First-principles data

S5Te3W3Zr in P3m1 by rev-vdW-DF2 → formation energy -0.69 eV/atom
CaMgRb2Sb2 in P-4m2, at the lattice parameters of Rb2CaMgBi2 by mBJ → mean electron effective mass 0.24 m_e
Mo6Al7 in R-3m, -1% uniaxial strain along [0001] by DFT-PBEsol → density of states within about 0.4 eV of the Fermi level 0.558 states/eV per atom, energy relative to the unstrained cell 1.510 meV/atom, uniaxial stress, positive in tension -3.370 GPa
I6SnSr2 in R-3m by DFT (LDA) → volume 40.5 Å³/atom
F2GaH4Sc in I4/mmm by DFT-HSE06 → computed band gap 3.21 eV
CoFe3Ni2 in C2/m by SevenNet-0 (machine-learned potential) → shear modulus (Hill average) 48.75 GPa, Young's modulus (Hill average) 130.8 GPa, Poisson's ratio (Hill average) 0.342, longitudinal speed of sound in a polycrystal 4.913 km/s, transverse speed of sound in a polycrystal 2.409 km/s, elastic Debye temperature 358.6 K
LiO4Pd2V in P4/nmm by PBE+U → largest spin moment on one atom 1.920 μB
Se2SnTe2Zn3 in P4/mmm by PET-OMAD-S (machine-learned potential) → volume 22.8 Å³/atom
B2BaO6Sc in R-3, -1% [1-100] uniaxial strain by DFT-r2SCAN → volume 13.1 Å³/atom
PbPd5Sb in P4/mmm by WC → density of states within about 0.2 eV of the Fermi level 0.453 states/eV per atom
CGaV3 in Cmcm, 1.5 GPa by DFT-r2SCAN → volume 11.9 Å³/atom
ordered Sn0.375Si0.625C in P3m1 by rSCAN → density of states within about 0.4 eV of the Fermi level 0.171 states/eV per atom
F6HgTc in C2/m, [001]–[010] shear strain: +3.38% by DFT (LDA) → computed band gap 0.00 eV
HfTa2Te6 in C2/m by vdW-DF2 (remark: doubtful: it includes the strain energy of another functional's geometry) → formation energy -0.31 eV/atom
Ni2RhTa in P4/mmm by r2SCAN+rVV10 → formation energy -0.45 eV/atom
InTe4Zr2 in P2/m by DFT-PBEsol → volume 31.8 Å³/atom